Calculated properties

Formula, System, Functional, Remark, Result
MoOF(a) → MoF(a) + O(a) on the Mo(110) surface with a preadsorbed oxygen density of 6.2 atoms/nm², 1.12 nm² cell, r²SCAN+rVV10//rev-vdW-DF2, "the same calculation in rev-vdW-DF2 missed its lab check on clean surfaces' barriers; the layer rearranges into a higher form than its reference, and a lower one may exist", "energy barrier for the surface reaction from the adsorbed initial state 0.67 eV; ETS(covered) − ETS(clean), both relative to the gas phase 0.86 eV"
c-Si, "Al–Au defect pair (AlSi–AuSi), charge +1, spin 1/2, about Cs symmetry, nucleus: Si with 3 Si at 2.34 to 2.36 Å and 1 Al at 2.42 Å, 6.13 Å from the atom with the most spin", hybrid DFT (HSE06), -, site spin magnetisation (Voronoi-cell integration) 0.038 electrons; s-projected spin magnetization within the atom's PAW sphere 0.002 electrons; p-projected spin magnetization within the atom's PAW sphere 0.017 electrons